[r2SCAN on r2SCAN+rVV10 geometries] Pca2_1 HfO2 (010) slab in vacuum (6 cation layers), P ∥ c, bare 2×1 slab cell, 2 La-for-Hf substitution(s) and 1 O vacancy per 53 Å², dopants mid-film (remark: not checked against measurements; includes the doped film's leaving its phase): energy to incorporate lanthanum from hexagonal La2O3 while expelling monoclinic HfO2 = -0.446 eV per La